Nb3NiSi2 (#25) was studied in r²SCAN, where its net magnetic moment equals 0.0 μB per atom.
Within r²SCAN, Mn3Zn2Ge5 (#39) is found to have a net magnetic moment of 0.0 μB per atom.
Within r²SCAN, Na2Ni3Mn2Sn2O10 (#2) is found to have a net magnetic moment of 0.0 μB per atom.
Within r²SCAN, Ta4H3 (#220) is found to have a net magnetic moment of 0.0 μB per atom.